Calculated properties

* reaction Ru(chd)* → Ru* + chd* on Ru(0001) precovered with 1.9 C6H6 per nm², 1.59 nm² cell, chd: 1,3-cyclohexadiene: rev-vdW-DF2 (remark: this method missed its lab check on clean surfaces' barriers; the saddle is mainly another motion than the bond's breaking) activation energy from the adsorbed reactant 2.34 eV, reverse barrier height, Eb,rev, from products at infinite separation on the surface 1.97 eV
* reaction Rh(cyclo[CH2CHCHCHCHCH])(MeCp)* → Rh(MeCp)* + cyclo[CH2CHCHCHCHCH]* on Rh(111): rev-vdW-DF2 (remark: this method missed its lab check; the barrier may be too low, as DFT didn't follow the whole path; the barrier may be far too high, as the path may not begin at the reactant's lowest pose) activation energy from the adsorbed reactant 0.65 eV
* MoCl5* → MoCl4* + Cl* on Mo(110) precovered with 10.7 H/nm², slab cell with a surface area of 1.12 nm²: RPBE//rev-vdW-DF2 (remark: the layer rearranges into a higher form than its reference, and a lower one may exist; an adsorbed state may be short-lived; it may split as it lands; a ligand has nearly left the adsorbed molecule; the saddle has no imaginary mode on a rigid slab) activation energy from the adsorbed reactant 0.02 eV
* CHCHCCO* dissociation into CHCHC* and CO* on Ir(111): r²SCAN+rVV10//rev-vdW-DF2 (remark: the same calculation in rev-vdW-DF2 missed its lab check) activation energy from the adsorbed reactant 0.20 eV
* elementary step SiI2N(CH3)2* + * → N(CH3)2* + SiI2* on Si-terminated TiSi2(111) in the C54 phase: RPBE//rev-vdW-DF2 activation energy from the adsorbed reactant 0.46 eV
* dissociation step SiClCH3(a) → CH3(a) + SiCl(a) on the Si-terminated (10-11) slab of hexagonal MoSi2: RPBE//rev-vdW-DF2 activation energy from the adsorbed reactant 1.20 eV